First-principles data

r2SCAN meta-GGA predicts that Fe$_3$Al$_3$Sn$_2$ (P$\bar{1}$, triclinic) has a site magnetic moment (max.) of 2.22 Bohr magnetons, a magnetization of 0.00 T, an absolute spin polarisation at the Fermi level of 0.00 % and a FM stabilisation energy against the most favourable competing order of -41 meV per magnetic atom. r²SCAN+U predicts that Sr$_{12}$Zn$_2$Co$_6$O$_{25}$ (C2/m, monoclinic) has a site magnetic moment (max.) of 2.78 Bohr magnetons, a magnetization of 0.00 T and a FM stabilisation energy against the most favourable competing order of -8 meV per magnetic atom. r2SCAN meta-GGA gives HfCoGe (Pnma, orthorhombic) a site magnetic moment (max.) of 1.01 Bohr magnetons, a magnetization of 0.24 T, an absolute spin polarisation at the Fermi level of 18 % and a FM stabilisation energy against the most favourable competing order of 9 meV per magnetic atom. r²SCAN+U predicts that ZrMoO$_4$ (I4$_1$/amd, tetragonal) has a site magnetic moment (max.) of 1.31 Bohr magnetons, a magnetization of 0.37 T and a FM stabilisation energy against the most favourable competing order of 1 meV per magnetic atom. r2SCAN meta-GGA gives antiperovskite MgCo$_3$C a site magnetic moment (max.) of 1.23 Bohr magnetons, a magnetization of 0.00 T, an absolute spin polarisation at the Fermi level of 0.00 % and a FM stabilisation energy against the most favourable competing order of -34 meV per magnetic atom. HSE06 hybrid DFT predicts that CuMn2V3(PO4)6 (P1) (remark: the magnetic order is undecided) has a site magnetic moment (max.) of 4.33 Bohr magnetons, a magnetization of 0.00 T and a FM stabilisation energy against the most favourable competing order of -3 meV per magnetic atom. HSE06 hybrid DFT gives PtCrO4 (I41md) (remark: the magnetic order is undecided) a site magnetic moment (max.) of 1.81 Bohr magnetons, a magnetization of 0.39 T and a FM stabilisation energy against the most favourable competing order of 8 meV per magnetic atom. r²SCAN+U gives FeTiO$_3$ (Cc, monoclinic) a site magnetic moment (max.) of 3.40 Bohr magnetons, a magnetization of 0.00 T and a FM stabilisation energy against the most favourable competing order of -23 meV per magnetic atom. Experiment gives FeTiO3 (R-3) an ordered moment of 4 μB (for Fe, approximate, neutron diffraction). r2SCAN meta-GGA gives LaPrMn4Si4 (P4/mmm) (remark: 4f moments left out) a site magnetic moment (max.) of 3.50 Bohr magnetons, a magnetization of 0.00 T, an absolute spin polarisation at the Fermi level of 0.00 % and a FM stabilisation energy against the most favourable competing order of -113 meV per magnetic atom. r2SCAN meta-GGA predicts that Ba$_2$Ru$_3$O$_{10}$ (C2/m, monoclinic) has a site magnetic moment (max.) of 1.29 Bohr magnetons and a magnetization of 0.00 T. r2SCAN meta-GGA predicts that Sc$_3$MgCo$_2$ (R$\bar{3}$m, rhombohedral) has a site magnetic moment (max.) of 1.70 Bohr magnetons, a magnetization of 0.00 T, an absolute spin polarisation at the Fermi level of 0.00 % and a FM stabilisation energy against the most favourable competing order of -22 meV per magnetic atom. r2SCAN meta-GGA gives Ba3Ni2O6 (I4/mmm) (remark: the magnetic order is undecided) a site magnetic moment (max.) of 0.92 Bohr magnetons, a magnetization of 0.00 T, an absolute spin polarisation at the Fermi level of 0.00 % and a FM stabilisation energy against the most favourable competing order of -3 meV per magnetic atom. r²SCAN+U predicts that Ca$_2$CrO$_4$ (Pna2$_1$, orthorhombic) (remark: the magnetic order is undecided) has a site magnetic moment (max.) of 1.55 Bohr magnetons, a magnetization of 0.00 T and a FM stabilisation energy against the most favourable competing order of -2 meV per magnetic atom. r2SCAN meta-GGA gives CoGaSn (Pnma, orthorhombic) a site magnetic moment (max.) of 0.68 Bohr magnetons, a magnetization of 0.00 T, an absolute spin polarisation at the Fermi level of 0.00 % and a FM stabilisation energy against the most favourable competing order of -5 meV per magnetic atom. r2SCAN meta-GGA gives Al10Fe2Dy (Cmcm, no. 63) (remark: 4f moments left out; the magnetic order is undecided) a site magnetic moment (max.) of 0.82 Bohr magnetons, a magnetization of 0.00 T, an absolute spin polarisation at the Fermi level of 0.00 % and a FM stabilisation energy against the most favourable competing order of -5 meV per magnetic atom. r2SCAN meta-GGA predicts that LaMn$_6$Ge$_6$ (P6/mmm, hexagonal) has a site magnetic moment (max.) of 2.53 Bohr magnetons and a magnetization of 0.79 T.